The (N$_{O}$ + H$_{i}$) complex in monoclinic hafnia (O site type: 4 × Hf at mean 2.20 Å, spin polarization 1 μB at q = -1 and 0 μB at q = -2, metastable minimum used for q = -1) was studied in DD-r²SCAN (remark: one charge is never the lowest (negative U); the pair isn't bound at some charges; such values missed their lab check), where its photon energy of vertical emission on electron capture at charge -1, if radiative equals 1.16 eV and its vertical optical ionization energy, electron to the conduction band, initial charge state -2 equals 5.01 eV.